DFT results

[r²SCAN+rVV10] Al3SbTe3 (R3m, no. 160): mass density = 4.55 g/cm3, formation energy with respect to competing phases = 33 meV atom⁻¹, atomisation energy per atom = 3.49 eV atom⁻¹
[DFT-r2SCAN] MoSn15Ge16Si31As (P1), (010) surface (remark: may be polar): surface energy σ = 1.03 J m⁻²
[r²SCAN+rVV10] BiAlHf2Ti4O16 (P2/c, no. 13): average volume per atom = 10.5 Å³ per atom
[DFT-r2SCAN] Sm3Re2O9 (P-1) (remark: 4f levels left out): calculated band-gap energy = 0.28 eV
[DFT-r2SCAN] NiPd3Si4 (Pm): modulus of rigidity (G) = 70 GPa, Young's modulus = 185 GPa
[PET-MAD] rock-salt YSb (Fm-3m, no. 225), temperature: 800: maximum minus minimum axial CTE (300–800 K, uMLIP MD) = 0.0 ppm/°C
[r²SCAN+rVV10] ZnTe (Pnnm, no. 58): E_form = -0.47 eV atom⁻¹ [expt.: ZnTe (F-43m): formation enthalpy -28.1 kcal/mol (298 K)]
[DFT-r2SCAN] IrPt5Ge3 (I-4m2, no. 119): total magnetic moment per atom = 0.00 Bohr magnetons per atom
[DFT-r2SCAN] (001)-oriented Cu24AsSe9S2 surface (P1, no. 1), slab: large: H adsorption energy (r2SCAN) = 0.56 eV, r2SCAN Ead(CO) = -0.69 eV, E_ads(H) − E_ads(CO) (r²SCAN) = 1.25 eV
[DFT-HSE06] Lu2MgSiO6 (P21/c, no. 14): calculated minimum vertical gap between the valence and conduction bands = 7.71 eV
[HSE06 with spin-orbit coupling] Cu6Ga6Te5Se7 (P1): difference between the direct and fundamental band gaps (HSE06+SOC) = 0.00 eV, HSE06 energy gap without minus with spin-orbit interaction = 0.13 eV
[DFT-r2SCAN] (010)-oriented LiSi6N4 surface (Cc, no. 9): surface energy σ = 1.34 J m⁻²
[DFT-r2SCAN] Cu2WO4 (C2/c, no. 15): total magnetic moment per atom = 0.00 Bohr magnetons per atom
[DFT-HSE06] Ba2WO2N2 (P21/c): calculated minimum vertical gap between the valence and conduction bands = 4.07 eV, calculated band-gap energy (incl. SOC) = 4.04 eV
[DFT-r2SCAN] MnCo2Rh6 (P-31m): calculated band-gap energy = 0.00 eV
[DFT-r2SCAN] Th2HfC2Se2 (I4/mmm): E_form = -1.22 eV atom⁻¹
[optB86b-vdW] BaPbSeBrF (P4/nmm): average volume per atom = 27.5 Å³ per atom
[DD-RSH-CAM] alpha-Al2O3 (R-3c): calculated minimum direct energy gap less the fundamental gap with the dielectric-dependent range-separated hybrid DD-RSH-CAM = 0.00 eV
[r²SCANh] Rb5Ti3ON5 (Ima2, no. 46): average volume per atom = 20.6 Å³ per atom
[DFT-HSE06] CdZn2S3 (Cmc21, no. 36): average volume per atom = 21.6 Å³ per atom
[r²SCAN+rVV10] (010)-oriented wolframite-type ScNbO4 surface: ionization potential (semilocal DFT) = 7.36 eV, EA (semi-local DFT) = 3.37 eV
[DFT-r2SCAN] Cu11Au7Si2 (Cm): E_form = -0.03 eV atom⁻¹
[r²SCAN+rVV10] GaAl3Te6 (P1): calculated band-gap energy = 1.23 eV
[DFT-r2SCAN] KLiBa2B12Se2 (C2221, no. 20): modulus of rigidity (G) = 65 GPa, Young's modulus = 151 GPa